At the transition-state theory on HSE06-D3(BJ)//r²SCAN+rVV10 level, the reaction O-Si(NCO)3* + H2O → O-Si(NCO)2(OH)* + HNCO (co-reactant's ligand exchange; following O-H* + Si(NCO)4 → O-Si(NCO)3* + HNCO; the grafted Si is bonded to one O of the surface) on non-crystalline SiO2 bearing 4.1 surface OH groups per nm² (in-plane supercell area of 1.45 nm²) (remark: r2SCAN+rVV10 missed its lab check on barriers; a higher saddle may lie on the way; one patch of a glass that a learned potential made) shows a log10 of the rate of crossing the barrier in s⁻¹ (from the gas at 1 Torr, per free site, 100 °C) of -3.5, a log10 of the rate of crossing the barrier in s⁻¹ (from the gas at 1 Torr, per free site, 200 °C) of -2.6, a log10 of the rate of crossing the barrier in s⁻¹ (from the gas at 1 Torr, per free site, 300 °C) of -2.1, a log10 of the rate of crossing the barrier in s⁻¹ (from the gas at 1 Torr, per free site, 400 °C) of -1.7, a log10 of the rate constant of crossing the barrier in s⁻¹ (from the adsorbed state, 100 °C) of 0.6 and a log10 of the rate constant of crossing the barrier in s⁻¹ (from the adsorbed state, 200 °C) of 2.6. According to transition-state theory on HSE06-D3(BJ)//r²SCAN+rVV10 with a ωB97M-V cluster correction, the etch step (*N)3Si(OH) + H2O(g) → (*N)2Si(OH)2 + *NH (H2O breaking the Si-N back bond, with a neighbouring group of the surface as the proton's relay) on β-Si3N4(10-10) with 4.5 NH2 and 4.5 NH per nm² (1.32 nm² cell) (remark: r2SCAN+rVV10 missed its lab check on barriers) has a log10 of the rate of crossing the barrier in s⁻¹ (from the gas at 1 Torr, per free site, 25 °C) of -38.4, a log10 of the rate of crossing the barrier in s⁻¹ (from the gas at 1 Torr, per free site, 250 °C) of -21.2, a log10 of the rate of crossing the barrier in s⁻¹ (from the gas at 1 Torr, per free site, 600 °C) of -12.0, a log10 of the rate constant of crossing the barrier in s⁻¹ (from the adsorbed state, 25 °C) of -37.1, a log10 of the rate constant of crossing the barrier in s⁻¹ (from the adsorbed state, 250 °C) of -16.2 and a log10 of the rate constant of crossing the barrier in s⁻¹ (from the adsorbed state, 600 °C) of -5.0.